Computed values

crystal, system, method, remark, A(⁵¹V) principal value (smallest in magnitude) [MHz], middle ⁵¹V HFC tensor eigenvalue (sorted by absolute value) [MHz], largest-magnitude principal value of the ⁵¹V hyperfine tensor [MHz], ⁵¹V isotropic HFCC (core polarisation only) [MHz]
magnesia, "vanadium-on-Mg substitution, charge +1, spin 1, about D4h symmetry, nucleus: V with 6 O at 2.02 to 2.08 Å, part of the defect and with the most spin", HSE, "transition-metal guests' couplings missed their lab check; the orbital term is left out, and may be large", -21.2, -181, -181, -236